| Formula | System | Theory | Remark | Mo-F distance in the transition state (breaking bond) [Å] | Magnitude of the transition state's imaginary frequency (rigid slab) [cm-1] | Net Bader charge on the adsorbate in the transition state [e] | Zero-point correction to the forward barrier [eV] |
|---|---|---|---|---|---|---|---|
| the reaction MoF6* → MoF5* + F* on Si-terminated tetragonal MoSi2(112) precovered with 6.5 Cl per nm² | 1.24 nm² cell | rev-vdW-DF2 | the surface itself rearranges; the layer rearranges into a higher form than its reference, and a lower one may exist; may include a further rebuilding of the surface | 2.91 | 40 | -1.05 | 0.00 |